formula	symmetry	system	observed	functional	remark	result
Ca2Al3GaB4O14	#146	-	-	r²SCAN	-	V/N 13.3 Å³ per atom
CsCl-type LuCd	Pm-3m	(110) surface, 12.8 Å film	-	rev-vdW-DF2	doubtful: it includes the strain energy of another functional's geometry	surface formation energy 1.21 J/m2
Pt3TeS2Se3	#156	neutral selenium vacancy (V_Se) (site 3 of 3), 36-atom cell	-	GFN1-xTB (tight binding)	-	near-Fermi-level density of states (DOS, window half-width ≈ 0.4 eV) 0.368 states/eV per atom
Sb2S2Te	#166	isolated sheet, 3 layers	-	HSE06+D3	-	computed min. direct gap 1.457 eV
AgCl	#160	(11-20) surface, 4.2 Å film	AgCl (Fm-3m): ionisation energy 7.55 eV (UPS)	HSE06	-	valence band maximum below the vacuum level 7.04 eV
HfZrC	#156	-	-	r²SCAN	-	near-Fermi-level density of states (DOS, window half-width ≈ 0.2 eV) 0.608 states/eV per atom; average electron speed at the Fermi level 3.407 10⁵ m/s
In2Ga4PAs5	#8	neutral arsenic vacancy (V_As) (site 3 of 5), 36-atom cell	-	r²SCAN	-	avg. 1NN radial relaxation around the defect (+ outward, − inward) -0.128 angstrom; maximum host-atom displacement 0.508 angstrom
Al2In2PAsSb2	#38	-	-	WC	doubtful: the gap is so narrow that the bands may be inverted	electron effective mass 0.08 m0